formula; space group; system; theory; remark; result
atomic H adsorbed on Ni-terminated δ-Ni2Si(100) (axes b < a < c); -; -; rev-vdW-DF2; -; "net Bader charge on the adsorbate -0.22 e; work function change on adsorption (one adsorbate per 1.05 nm²) 0.05 eV; highest harmonic wavenumber of the adsorbate 1289 cm-1"
Al on the Zr sublattice paired with a missing O atom at the 180° ferroelectric domain wall on (010) in polar orthorhombic (Pca2₁) ZrO2; -; Pbca-type DW (tetragonal-mode reversal, no polar-layer shift), charge state +1, complex at (0, 0, 0) and (-0.25, -0.25, 0.25) of the nonpolar parent, 3-coordinate O site, 54 Å² of DW per complex, DW migration with O crossing the cation plane; PBEsol on r2SCAN+rVV10 geometries; not checked against measurements; barrier for the same area of wall without the defect 0.650 eV
amorphous Si3N4 film surface with NH2 and NH site densities of 4.3 and 4.3 nm⁻², respectively; -; reaction N-H* + MoCp2H2 → N-MoH2(C5H5)* + CpH (MoCp2H2 = bis(cyclopentadienyl)dihydridomolybdenum), A = 1.16 nm², P = 10 Pa; transition-state theory on HSE06-D3(BJ)//r2SCAN+rVV10; "not checked against measurements; its edge-sharing tetrahedra may be unusually reactive; one patch of a glass that a learned potential made; the slab has a lower form"; "Arrhenius activation energy of desorption of the gaseous product (250 °C) 0.99 eV; log10 of the rate constant of desorption of the gaseous product in s⁻¹ (250 °C) 9.3"
C in place of one N atom 2.4 Å below the N-terminated ε-TaN(10-11) surface; -; -; RPBE on rescaled rev-vdW-DF2 geometries; "the same calculation in rev-vdW-DF2 missed its lab check on pure metals; reference state: run without spin, though it may be magnetic"; segregation energy (from the like site 4.8 Å deep, negative if this site is favored) -0.11 eV
dissociative (e,2e) reaction of gas-phase GeHF2Cl leading to neutral GeHFCl and the F⁺ ion; -; -; CCSD(T)//ωB97X-D3(BJ); not checked against measurements; thermochemical threshold energy at 0 K 22.82 eV
tetragonal P42/nmc HfO2 with N occupying 6.25% of anion sites and compensating V_O on 3.12% of O sites; -; relaxed lattice, Hf32O58N4 simulation cell; r²SCAN; "not checked against measurements; the tetragonal cell is distorted, and is tetragonal only on average"; mean optical permittivity 4.88
amorphous InZnO_x (In/Zn = 1/5); -; In atom (bonded to 6 O at 2.16 to 2.52 Å), defect-free quenched configuration #1; HSE06 on r2SCAN geometries; "such values missed their lab check, which had only other elements; a learned potential made the glass"; quadrupole coupling C_Q of ¹¹⁵In 222 MHz
B2 GaRu; Pm-3m, no. 221; DFT-r2SCAN optimised crystal structure; PBEsol + Boltzmann transport with a constant mean free path; the same calculation in r2SCAN missed its lab check; ordinary weak-field Hall coefficient at 295 K (negative if electron-like) 1.33 ×10⁻¹⁰ m³/C
gas-phase dissociative ionization e⁻ + GaH2Ph → GaH2 + Ph⁺ + 2 e⁻; -; -; PBE0-D3(BJ)//ωB97X-D3(BJ); not checked against measurements; thermochemical threshold energy at 0 K 11.84 eV
O-site N dopant in low-density a-InGaZnO4 (5.53 g/cc); -; EF − E_CBM = 0, vs. ½N2 and ½O2; HSE; "a learned potential made the glass; not checked against measurements, and a related check on crystals missed; a single hole may be bound too weakly"; standard deviation over sites of the formation energy (charge 0) 0.19 eV
the gas-phase dissociation GeFI⁺ → GeI⁺ + F; -; -; ωB97M-V//ωB97X-D3(BJ); not checked against measurements; dissociation energy at 0 K 3.20 eV
Rb–Rb pair (neutral atoms, isolated); -; spin treatment: unrestricted, state: lowest found; scalar-relativistic LDA; unlike r2SCAN's; "net number of unpaired spins (1 Å apart) 0.00; net number of unpaired spins (1.2 Å apart) 2; net number of unpaired spins (1.3 Å apart) 2"
gas-phase dissociative ionization e⁻ + CuCl(C2Me2) → CuCl⁺ + MeC≡CMe + 2 e⁻; -; C2Me2: 2-butyne; ωB97M-V//ωB97X-D3(BJ); not checked against measurements; thermochemical threshold energy at 0 K 11.73 eV
Si(100)-(2×1), with one OH and one H on each dimer, and every OH on the same side of the row; -; "O atom (in C5H2F6O2; bonded to C, and to Si of the surface; accepting an H bond from O) of reacted hexafluoroacetylacetone (enol) (inserted into a surface Si-Si bond), coverage 0.85 per nm²"; r2SCAN ΔSCF on r2SCAN+rVV10 geometries; "not checked against measurements; other products may be lower"; "core-level O 1s binding-energy shift (relative to O bonded to C in gaseous Hhfac) -2.12 eV; initial-state part of the O 1s shift (relative to O bonded to C in gaseous Hhfac) -0.41 eV; final-state (screening) part of the O 1s shift (relative to O bonded to C in gaseous Hhfac) -1.71 eV"
layered hexagonal (held flat) GaN with Y on 33.3% of the cation sites; -; clamped to the wurtzite phase's (0001) plane at -3% biaxial strain, one quasi-random Ga32Y16N48 cell; GGA-PBEsol; not checked against measurements; energy relative to the wurtzite film 395.4 meV per formula unit
GaN; P63mc; I1 stacking fault on (0001), with 2×10²⁰ free electrons per cm³; r²SCAN; -; expansion normal to the fault 0.005 Å
a-Al2O3 with an areal fluorine density of 7.2×10¹⁴ cm⁻²; -; ligand transfer F* + SiCl2(CH3)2 → Cl* + SiFCl(CH3)2, which hands Cl to a top Al atom (originally bonded to 2 O and 2 F), 1.11 nm² surface cell; transition-state theory on HSE06-D3(BJ)//r2SCAN+rVV10; "r2SCAN+rVV10 missed its lab check on barriers; one patch of a glass that a learned potential made; the barrier may be largely the molecule's release from another site; the surface is metastable, as it has a lower form"; "log10 of the rate of crossing the barrier in s⁻¹ (from the gas at 1 Torr, per free site, 150 °C) -0.9; log10 of the rate of crossing the barrier in s⁻¹ (from the gas at 1 Torr, per free site, 250 °C) -0.8; log10 of the rate of crossing the barrier in s⁻¹ (from the gas at 1 Torr, per free site, 350 °C) -0.6; log10 of the rate constant of crossing the barrier in s⁻¹ (from the adsorbed state, 150 °C) 1.6; log10 of the rate constant of crossing the barrier in s⁻¹ (from the adsorbed state, 250 °C) 3.5; log10 of the rate constant of crossing the barrier in s⁻¹ (from the adsorbed state, 350 °C) 4.9"
oxygen at the coincidence-lattice interface of molybdenum (110) with the nitrogen-terminated (111) face of TiN; -; one solute per 0.98 nm² of interface, lattice-matched at 14:13 surface cells with a 0.8° twist, mismatch strain of 0.2% and -2.7% taken up by TiN; GGA-PBEsol; "the same calculation in r2SCAN missed its lab check; an idealized interface, with no sites tried inside the TiN; the fracture surfaces are metastable"; Rice-Wang change in the work of separation per solute atom (negative if embrittling) (solute on the TiN fracture surface) 2.10 eV
gaseous GeCl3(SMe)⁻; -; doublet, anion of: trichloro(methanethiolato)germane; ωB97X-D3(BJ); -; largest Cl-Ge-S angle 103 degrees
the reaction SiHF3* → SiF3* + H* on W(110); -; -; RPBE//rev-vdW-DF2; "it probably has a faster way to split; no saddle was found on the path; the top lies below the separated reactants or products"; energy of the proposed path's top relative to the gas-phase reactant 0.11 eV
amorphous Al2O3 MIM capacitor with Mo(110) electrodes; -; "O atom (bonded to 3 Al at 1.76 to 1.82 Å; 4.9 Å into the amorphous Al2O3 from the electrode's outer plane) in a stack"; LAK ΔSCF on r2SCAN geometries; "atoms' shifts narrowly missed their lab check; one small model of the interface; the stack has a lower, rebuilt form; the oxide's binding energies are probably too high"; core-level O 1s binding energy (from the Fermi level, calibrated to one measured line) 532.14 eV
Ru(0001), with a quarter layer of O in hcp hollows (2×2); -; "O atom (bonded to C and Hf; one of 2 alike) of intact adsorbed Hf(OMe)4, coverage 0.99 per nm²"; r2SCAN on r2SCAN+rVV10 geometries; -; "Bader charge of O (ground state) -1.19 e; Bader charge of O (with the core hole, counting its charge) -0.69 e; adsorbate's gain of Bader electrons with the core hole (which overstates the charge transfer) 0.47; range of the initial-state O 1s shifts over the like atoms (highest less lowest) 0.13 eV"
HfO2 (Pca2₁) doped with Ti at 6.25% of the cation sublattice; -; Hf30Ti2O64 SQS (one configuration), (111) film strained biaxially by -1%, collective polarization reversal, anions crossing the cation planes, Pbcm-mediated; r2SCAN+rVV10; "this method missed its lab check; real films switch at far lower fields"; "intrinsic coercive field from the path's steepest slope (forward) 16.8 MV/cm; intrinsic coercive field from the path's steepest slope (backward) 16.7 MV/cm"
the gas-phase dissociative ionization e⁻ + SiF2(NCO) → SiF2⁺ + NCO + 2 e⁻; -; -; B2GP-PLYP-D3(BJ)//ωB97X-D3(BJ); not checked against measurements; thermochemical threshold energy at 0 K 13.76 eV